trigonal Sc3Pd2Bi3 [No. 156] was studied in r²SCAN+rVV10, where its V/N equals 23.7 A^3/atom.
orthorhombic Cs2TiAs2 [No. 72] was studied in r²SCAN+rVV10, where its static k value equals 15.4.